CoAg₂CuSn₄ (P3m1)
functional: HSE
remark: doubtful: it includes the strain energy of another functional's geometry
ΔHf: 0.13 eV/atom

Ga₂S₃ (I4₁md), +1% uniaxial strain along [001]
functional: mTASK
mh* (harmonic average over directions): 0.778 m0

Co (Fm-3m), -3% uniaxial strain along [001]
functional: HSE
magnetic moment per atom: 1.83 μ_B/atom
experiment: unstrained Co (fcc, Fm-3m): saturation moment per atom 1.7 μB (approximate value)

antiperovskite Sc₃InN (Pm-3m)
functional: GGA-PBEsol
mean density of states in a window of roughly ±0.2 eV centred on EF: 0.461 states/eV per atom
Hill-averaged shear modulus GH: 89.29 GPa
Young's modulus (Voigt–Reuss–Hill average): 212.8 GPa
elastic tensor component C11: 234.3 GPa
elastic tensor component C12: 55.57 GPa
elastic tensor component C44: 89.25 GPa

In3Al4AsBi6 (R3m)
functional: GAM
remark: doubtful: it includes the strain energy of another functional's geometry
ΔHf: 0.43 eV/atom

Sc6WO12 (R-3), -1.2% biaxial strain in the (0001) plane
functional: r²SCAN
mh* (harmonic average over directions): 1.179 m0
E_strained − E_unstrained: 3.798 meV per atom
avg. in-plane stress (+ = tension): -4.174 GPa

NpSbTe (P4/nmm)
functional: GGA-PBEsol
degree of spin polarisation around EF: 91.87 %
maximum local spin moment: 3.605 μ_B

Ta₄MoIr₃ (I4/mmm), on the lattice of Zr4MoIr3
functional: rev-vdW-DF2
remark: doubtful: a control may not isolate what it is meant to, or may not be quite as described
mean density of states in a window of roughly ±0.2 eV centred on EF: 1.186 states/eV per atom